{"formula": "single HfOCl2 sheet adopting the NbOI2 crystal structure", "case": "structural relaxation initialized in a polar state", "xc": "LDA", "remark": "the same calculation in r2SCAN+rVV10 missed its lab check; it has no polar well", "chain-axis polar displacement of the metal ions [Å]": 0.000}
{"formula": "monolayer of NbOI2-type TaOBrI (Br and I on alternate bridges, with the metals paired across Br)", "case": "structural relaxation initialized in a polar state", "xc": "r²SCAN+rVV10", "remark": "this method missed its lab check; it has no polar well", "chain-axis polar displacement of the metal ions [Å]": 0.000}